Computed values

- metal-insulator-metal stack (monoclinic HfO$_2$(001), Ti$_3$AlC(001) electrodes), added Mg atom (bonded to 4 O at 1.95 to 2.04 Å; 2.9 Å into the monoclinic HfO2(001) from the electrode's outer plane) at Mg on Hf's site (2.9 Å into the monoclinic HfO2(001) from the electrode's outer plane) in a stack: LAK ΔSCF on r²SCAN geometries (remark: atoms' shifts narrowly missed their lab check; one small model of the interface; the stack's own moments are left out; the oxide's binding energies are probably too high) Mg 2p core-electron binding energy (CEBE) from the Fermi level, with one-line calibration to experiment 51.08 eV
- the aqueous cleavage of the Ge-H bond of GeH2(SiH3)-H (a cluster model of SiGe) by NH2O⁻, 3 further explicit waters, etchant at 1 mol/L, associative path: DLPNO-CCSD(T)/CBS//B3LYP-D4 plus ωB97M-V/SMD solvation (remark: this method missed its lab check) Gibbs free energy of association of the separated reactants into the reactant complex at 25 °C 32.1 kJ mol⁻¹, Gibbs free energy of the intermediate (adduct) relative to the separated reactants at 25 °C 91.7 kJ mol⁻¹, Gibbs free energy of TS2 (Ge–H bond cleavage with H transfer) relative to the separated reactants at 25 °C 137.0 kJ mol⁻¹, Gibbs free energy change from the separated reactants to the product complex at 25 °C 32.2 kJ mol⁻¹
- amorphous Ga-Zn mixed oxide with a molar Ga-to-Zn ratio of 1:1, 18 O atoms (those within 4 Å of the defect) at an O vacancy with one H 2.8 Å away (charge -1; as H on metal; the missing O was bonded to 2 Ga and 1 Zn; the metals nearest to the vacant site are Ga at 1.5 Å, Zn at 1.9 Å, Ga at 2.1 Å, Zn at 3.3 Å and Ga at 3.4 Å): DFT (r2SCAN) (remark: not checked against measurements; a learned potential made the glass; metals trap two of the electrons; without the cell's charged background, about 0.2 eV higher per unit of positive charge) initial-state ⟨E$_B$(defect) − E$_B$(no defect)⟩ for the O 1s level of the same atoms -0.20 eV
- α-quartz SiO$_2$(10$\bar{1}$0) with 7.6 vicinal silanols per nm², C atom (bonded to 3 H and Al; C-Al 1.97 Å) of intact adsorbed AlMe3, surface concentration Γ = 0.76 nm⁻²: PBEsol ΔSCF on r²SCAN+rVV10 geometries (remark: its lab check passed, but had no case like this) C 1s binding energy (referenced to the vacuum level of the adsorbate-free surface, calibrated to one measured line) 288.39 eV
- CNH$_2$ surface species on tetragonal MoSi$_2$(110) with Mo and Si in the outermost layer: rev-vdW-DF2 closest C(ads)–Si(surf) contact 1.85 Å, closest C(ads)–Mo(surf) contact 2.28 Å, closest N(ads)–Mo(surf) contact 2.34 Å, adsorbate C–N bond length 1.44 Å, adsorbate N–H bond length 1.02 Å
- [Cu(C$_6$H$_{18}$N$_4$)]⁺(aq), roughly tetrahedral, singlet, ligand bound by 4 amine N; ligand, in any protonation state: triethylenetetramine: ωB97M-V/SMD//B3LYP-D4 with no outer waters HOMO energy -7.781 eV, orbital energy of the possibly diffuse LUMO 0.948 eV, gas-to-solution transfer energy (continuum solvent model) -194.8 kJ mol⁻¹, dipole moment about the center of mass 1.04 D
- aqueous Si-O scission with OH⁻ as the etching species (Si(OH)$_2$F-OSiH$_3$ cluster for SiO$_2$), 6 extra explicit H2O, [etchant] = 1 M, associative pathway: ωB97M-V/C-PCM//B3LYP-D4 (remark: this method missed its lab check) Gibbs free energy change from the separated reactants to the product complex at 25 °C -25.2 kJ mol⁻¹
- V_O–N complex near the Al$_2$O$_3$/GaN(0001) interface, Ga-face (0001) GaN/a-Al$_2$O$_3$ interface 1, 0.8 Å into the Al$_2$O$_3$: HISS (remark: one site in one model; not checked against measurements) energy released on binding a free N atom, with the defect in charge state +1 both before and after 4.03 eV, energy released on binding a free N atom, with the defect in charge state 0 both before and after 5.21 eV, N binding energy E$_b$ (free-atom reference, positive if bound, E$_F$ at the GaN CBM) 7.41 eV
- Al$_3$Ir (P6$_3$/mmc), Ir monovacancy (V$_\text{Ir}$): RPBE + transition-state theory with r²SCAN vibrations (remark: the same calculation in r2SCAN missed its lab check on diffusion in compounds; a lower path may exist; may depend on the cell's size; may not be converged with the cell's size; the crystal distorts easily, so it may depend on the cell) log10 D$_d$ ∥ c (defect diffusivity in cm²/s, T = 300 °C) -24.3
- body-centered cubic Nb, substitutional Ta dopant (Ta$_\text{Nb}$): DFT (PBEsol) (remark: this method makes the host too soft in shear; a doubtful electronic state; this method missed its lab check) rate of change of formation energy with (110) in-plane biaxial tensile strain -1 meV/%, formation energy change per unit tensile strain under [100] uniaxial stress -1 meV/%
- GaN(0001), with three Cl for every four top Ga atoms, etch step *GaCl + *N + HF(g) + HF(g) → *GaCl-F + *N-H + HF(g), where F is shared with Ga and Ga (HF splitting its H-F bond over GaCl and N, with a second HF as the proton's relay), at a site where one N atom starts bonded to Ga at 1.93, Ga at 1.94, Ga at 1.95, Ga at 1.98 Å, 1.05 nm² cell: RPBE//r²SCAN+rVV10 (remark: not checked against measurements; a better way to the gas may need less; other bonds change too; the polar slab has an unscreened field; the product isn't quite the equation's) reaction energy of the product desorption step -0.39 eV
- monoclinic (P21/c) Hf0.5Zr0.5O2 with Tb on 18.8% of the cation sites and compensating vacancies on 4.69% of the O sites, stress-free, one quasi-random Hf13Zr13Tb6O61 cell: r²SCAN+rVV10 (remark: not checked against measurements) smallest of the three pseudocubic lattice parameters 5.194 Å, intermediate pseudocubic lattice constant 5.225 Å, largest of the three pseudocubic cell lengths 5.333 Å
- Pd solute at the Ru(0001)∥bcc-Ta(110) CSL interface, one solute per 0.76 nm² of interface, lattice-matched at 6:5 surface cells with a 19.5° twist, mismatch strain of 0.2% and -1.8% taken up by Ta: DFT (r2SCAN) (remark: not checked against measurements; an idealized interface, with no sites tried inside the Ta; the conductor would break within itself first) E$_{seg}$^FS (solute on the Ta fracture surface vs. substitutional in bulk Ru, negative if bound) -1.72 eV
- the gas-phase oxidative addition Ir(C2H4)(acac) + CH3CH2I → Ir(C2H4)(C2H5)(acac)I, acac: acetylacetonate: ωB97X-D3(BJ) net atomic charge of Ir in the product from Hirshfeld population analysis 0.29 e
- attack of HF(aq) that breaks the Si–N bond of SiF$_3$-NHSiH$_3$ (a cluster representing silicon nitride), 4 extra explicit H2O, [etchant] = 1 M, associative pathway: ωB97M-V/C-PCM//B3LYP-D4 (remark: this method missed its lab check) Gibbs free energy of association of the separated reactants into the reactant complex at 25 °C 33.0 kJ mol⁻¹, free energy of TS1 (Si–F formation with H transfer) relative to the isolated reactants at 25 °C 38.1 kJ mol⁻¹, ΔG for forming the first intermediate, an adduct, from the separate reactants at 25 °C 7.9 kJ mol⁻¹, relative free energy of the second transition structure (H transfer) at 25 °C, with the sum of the isolated reactants set to zero 7.0 kJ mol⁻¹, relative Gibbs energy of the adduct INT2 (25 °C, separated reactants as zero) -12.3 kJ mol⁻¹, ΔG‡ for Si-O bond formation via TS3 measured from the separated reactants at 25 °C 0.0 kJ mol⁻¹
- Mo(110), with half a layer of O in threefold hollows (2×1), surface Mo atom (bonded to 2 O and 10 Mo, and to N of the adsorbate; 1.0 Å below the adsorbate-free surface's top heavy atom; one of 2 alike) beside reacted Zr(NEtMe)4 (split into C9H24N3Zr (on Mo and O) and C3H8N (on Mo)), coverage 0.55 per nm²: RPBE ΔSCF on r²SCAN+rVV10 geometries (remark: its lab check passed, but had no case like this; other products may be lower) E$_B$(Mo 3d5/2) (E$_F$ = 0, calibrated to one experimental line) 228.30 eV, ΔBE(Mo 3d5/2) vs. the substrate peak 0.41 eV
- 4H polytype of SiC (P6₃mc) with sulfur substituted for 2.78% of its silicon atoms (1.3×10²¹ dopants per cm³), periodic array of neutral dopants, site beside 4 C (hexagonal), at the undoped r2SCAN lattice, site symmetry m: DFT (r2SCAN) (remark: not checked against measurements; another form is close in energy, and other methods may prefer it) ⟨d$_{NN}$⟩ around S 1.998 Å, minimum nearest-neighbor bond length d$_{min}$ of S 1.791 Å, max. S NN distance 2.587 Å, off-centre displacement of sulfur 0.60 Å, average bond length of the replaced host atom before doping 1.888 Å, ⟨Δa/a⟩ expected on full cell relaxation 0.112 %
- intermediate in the aqueous cleavage of the Si-Si bond of Si(SiH3)F2-SiH3 (a cluster model of silicon) by water, 4 further explicit waters, in pure water, associative path; at this point: adduct: ωB97M-V/SMD//B3LYP-D4 Wiberg index of the scissile Si–Si bond to the leaving group 0.92, net atomic charge of the silicon centre from intrinsic atomic orbitals 1.17 e, IAO atomic charge on the departing Si atom 0.31 e, WBI of the newly formed Si–O bond 0.66
- hydrolysis of the B-O bond in B(OH)$_2$-OSi(OH)$_3$ (a borosilicate glass cluster model) by water in aqueous solution, in neat water with 6 additional explicit waters, associative route: ωB97M-V/SMD//B3LYP-D4 (remark: this method missed its lab check; in ωB97M-V/SMD it lies below a neighboring minimum, so is no barrier from that side) relative free energy of the second transition structure (H transfer) at 25 °C, with the sum of the isolated reactants set to zero 25.9 kJ mol⁻¹, Gibbs free energy change at 25 °C on going from the separated reactants to transition state 4 (breaking of the B-O bond) 38.6 kJ mol⁻¹
- amorphous In-Ga-Zn oxide (In:Ga:Zn = 1:2:1), O atom (bonded to 1 In and 2 Ga; 3.11 Å from the defect) at interstitial H (charge -1; as a hydroxyl; nearest metals Ga at 2.3 Å, Ga at 2.3 Å, Zn at 2.8 Å, Zn at 3.0 Å and In at 3.0 Å): HSE06 on r²SCAN geometries (remark: such values missed their lab check; a learned potential made the glass; metals trap two of the electrons, and in HSE06 such forms are almost never as stable as charge +1; includes a lasting rearrangement of the glass) oxygen-17 quadrupolar coupling C_Q 4.41 MHz
- fluorinated ($\bar{1}$11) facet of m-HfO$_2$ (θ_F = 18.3 nm⁻²), Si atom (bonded to 2 H and 2 N) of intact adsorbed SiH2(NHtBu)2, surface concentration Γ = 0.76 nm⁻²: HSE06 ΔSCF on r²SCAN+rVV10 geometries (remark: not checked against measurements; the surface is metastable, as it has a lower form; a bond of the surface opens) core-level Si 2p3/2 binding-energy shift (relative to Si bonded to 2 H and 2 N in gaseous SiH2(NHtBu)2) 0.65 eV
- ZB GaAs, Se at the As position neighboring an As monovacancy (Se$_\text{As}$–V$_\text{As}$), spin state with total moment 0 μB for defect charge 0 and 1 μB for defect charge -1: hybrid DFT (HSE06) (remark: one charge is never the lowest (negative U); the same atoms are lower as another defect; it has rearranged away from the named sites; such energies were too low in their lab check) vertical optical ionization energy, electron to the conduction band, initial charge state -1 1.05 eV, photon energy of vertical emission on hole capture at charge -1, if radiative 0.30 eV
- monoclinic Ga$_2$O$_3$, In at the Ga position neighboring Mg at the Ga position (In$_\text{Ga}$–Mg$_\text{Ga}$), charge 0, spin 1/2, on the Ga site with 6 O at a mean 2.00 Å and the Ga site with 6 O at a mean 2.00 Å, about C1 symmetry, nucleus: O with 3 Ga at 1.84 to 1.96 Å, 3.05 Å from the atom with the most spin: hybrid DFT (HSE06) ¹⁷O isotropic hyperfine coupling constant -3.72 MHz, A$_{dip}$(¹⁷O) (A∥ = A$_{iso}$ + 2A_dip) -3.78 MHz, ¹⁷O quadrupolar coupling constant C$_Q$ 4.75 MHz, asymmetry parameter of the electric-field-gradient (EFG) tensor 0.46, net spin within the atom's Voronoi cell 0.019 electrons, N$_s$↑ − N$_s$↓ in the atom's PAW sphere 0.001 electrons
- zircon-type HfSiO$_4$, Co at the Hf position (Co$_\text{Hf}$), spin state with total moment 3 μB for defect charge -2 and 2 μB for defect charge -3: DD-r²SCAN mass-weighted atomic displacement between the relaxed -2 and -3 charge states 2.64 amu^½ Å, maximum atomic displacement between charge states -2 and -3 0.26 Å
- surface reaction CHCCCO_ads → CHCC_ads + CO_ads over Ir(100): harmonic transition-state theory on optB88-vdW//rev-vdW-DF2 (remark: the same calculation in rev-vdW-DF2 missed its lab check on barriers) log10 of the forward rate constant in s⁻¹ at 200 °C 9.1, log10 of the forward rate constant in s⁻¹ at 300 °C 9.9, log10 of the forward rate constant in s⁻¹ at 400 °C 10.4, lg(k$_{rev}$/s⁻¹) at 300 °C, site-normalised, unit coverages 2.8
- the gas-phase ion-pair formation e⁻ + Sb(SMe)3 → Sb(SMe)2⁺ + SMe⁻ + e⁻: ωB97M-V//ωB97X-D3(BJ) (remark: not checked against measurements) thermodynamic threshold energy at 0 K 7.47 eV
- 4H-SiC (P63mc), Ge on Si's site next to interstitial H, on the quasi-cubic site of Si, net spin 1 μB at charge 0 and 0 μB at charge -1: DD-r²SCAN (remark: one charge is never the lowest (negative U); the pair isn't bound at some charges; such values missed their lab check) energy released on relaxing charge state 0 from the equilibrium geometry of charge state -1 to its own 0.65 eV, S$_{HR}$ in charge state 0, from the geometry of charge state -1 9.8, effective phonon energy ħΩ in charge state 0, along the 0/-1 configuration coordinate 62 meV, energy released on relaxing charge state -1 from the equilibrium geometry of charge state 0 to its own 0.72 eV, S$_{HR}$ in charge state -1, from the geometry of charge state 0 10, effective phonon energy ħΩ in charge state -1, along the 0/-1 configuration coordinate 68 meV
- outward diffusion of H at the Pd(111) surface, the most weakly bound atom of an adsorbed layer of 10.1 H atoms/nm² (6 per cell), with the others left on the surface, from its most stable site 2.15 to 4.3 Å deep to that up to 2.15 Å deep: rev-vdW-DF2 (remark: not checked against measurements) overall barrier height excluding zero-point energy 0.17 eV, zero-point energy (ZPE) contribution to the activation barrier 0.11 eV, pre-exponential factor at 300 °C 2.3e+12 s⁻¹
- Sn atom dissolved interstitially in amorphous Ta$_3$N$_5$, q = +4 e, averaged over the simulation cells: DFT (r2SCAN) (remark: not checked against measurements; a learned potential made the glass) effective migration barrier over 10 Å, measured from the lowest site 5.31 eV
- the reaction RhCl(PF3)2* → RhCl(PF3)* + PF3* on Rh(211) precovered with 5.6 Al per nm², 1.78 nm² cell: harmonic transition-state theory on rev-vdW-DF2 (remark: this method missed its lab check on clean surfaces' barriers; an adsorbed state may be short-lived; it may split as it lands; may be too fast, as any rise to the separated fragments isn't counted) log10 of the forward rate constant in s⁻¹ at 200 °C 8.8, log10 of the forward rate constant in s⁻¹ at 300 °C 9.5, log10 of the forward rate constant in s⁻¹ at 400 °C 10.0
- wurtzite AlN (P6$_3$mc), Mg at the Al position neighboring Si at the Al position (Mg$_\text{Al}$–Si$_\text{Al}$), charge +1, spin 1/2, about C1 symmetry, nucleus: N with 4 Al at 1.89 to 1.90 Å, 2.91 Å from the atom with the most spin: hybrid DFT (HSE06) PAW-sphere p spin population of the atom 0.043 electrons
- Al3Lu (Pm-3m), interstitial C next to a vacancy of Lu: RPBE (remark: not checked against measurements) formation energy relative to the most stable C site in the extreme Al-rich limit, where a native defect has zero formation energy 0.17 eV, formation energy relative to the most stable C site in the extreme Lu-rich limit, where a native defect has zero formation energy 2.66 eV, formation energy above that of the most favorable C site, for chemical potentials at the middle of their allowed range 1.41 eV